DFT results

Q: What does r2SCAN+rVV10 give for 4H-SiC(11-20), clean before adsorbing 22.4 O nm⁻² (1.07 nm² slab cell) (remark: a lower structure may exist; a rebuilt layer, which a real surface needn't reach)?
A: The mean Bader charge before the modification (lifted surface Si bonded to 4 O of the added atoms) is 2.76 e and the mean Bader charge after the modification (lifted surface Si bonded to 4 O of the added atoms) is 3.33 e.